DFT results

a-InGaZnO4 (low density, 5.53 g/cc), Zn atom (bonded to 4 O; to 5 O without the defect; 3.46 Å from the defect) at interstitial H (charge -1; as H on metal; nearest metals In at 1.8 Å, In at 2.3 Å, Ga at 3.2 Å, Zn at 3.5 Å and Ga at 3.5 Å) | HSE06 on r2SCAN geometries (remark: such values missed their lab check; a learned potential made the glass; usually not the lowest form at this charge) | quadrupole coupling C_Q of ⁶⁷Zn -15.8 MHz